Task: estimate the r²SCAN+rVV10 result for CsRb₂LiO₂ (Pnnm).
Answer: hole effective mass along b 3.4 m_0, hole eff. mass (c direction) 5.7 m_0 and effective mass of holes in the a direction 8.5 m_0